Calculated properties

Crystal  Space group  System  Functional  Theoretical lowest direct band-gap energy E_dir [eV]  lab value
B2 CaO  -  P = 4 GPa  r2SCAN50  8.399  CaO (NaCl structure, Fm-3m) at ambient pressure: smallest direct gap = 6.88 eV (2 K, at X)
Lu2S2Te  Immm, No. 71  -  HSE  2.863  -